PBE predicts that C1 Ga4 (space group R-3m, #166) (-0.5% (0001) biaxial strain) has a DOS within ~0.4 eV of E_F of 0.287 states/eV per atom, an energy difference ΔE with respect to the unstrained lattice of 0.368 meV atom⁻¹ and an average of the two in-plane principal stresses (tension taken as positive) of -0.478 GPa.
revPBE gives C1 N1 Nb1 Zr1 (space group P4mm, #99) (+3% strain along [001], no Poisson relaxation) a DOS within ~0.4 eV of E_F of 0.394 states/eV per atom.